First-principles data

Q: What does harmonic transition-state theory on rev-vdW-DF2 give for the CH3OH* → CH2OH* + H* step on an Ru(10-15) slab with 2.4 Me-amd per nm² already adsorbed (1.69 nm² cell, Me-amd: N,N'-dimethylacetamidinate) (remark: this method missed its lab check on clean surfaces' barriers; any barrier to entering the layer is left out)?
A: The base-10 logarithm of the reaction probability per incident gas molecule at 300 °C, if not blocked by the layer is -2.7.

Q: What does harmonic transition-state theory on optB88-vdW//rev-vdW-DF2 give for the surface reaction Si2H6(ads) → 2 SiH3(ads) on Mo(110) with (CH3)3CN preadsorbed at a coverage of 1.7 nm⁻² (periodic surface cell of 1.75 square nanometres) (remark: the same calculation in rev-vdW-DF2 missed its lab check on clean surfaces' barriers; the path may rise further; only an estimate, as no saddle converged; further bonds break past the saddle)?
A: The base-10 logarithm of the reaction probability per incident gas molecule at 300 °C, if not blocked by the layer is -5.2.